Computed values

DFT (PBEsol) gives the Al<sub>3</sub>PAs<sub>2</sub> (010) surface (Cc, monoclinic) (11.9 Å film) a ⟨d<sub>NN</sub>⟩ of 2.384 Å, a z<sub>max</sub> − z<sub>min</sub> of the slab's atomic positions of 10.41 Å and a min. internuclear distance of 2.328 Å. DFT (PBE) gives the (111) surface of L12 LaPd3 (Pm-3m) (4.8 Å film) (remark: doubtful: it includes the strain energy of another functional's geometry) a surface formation energy of 0.97 J/m².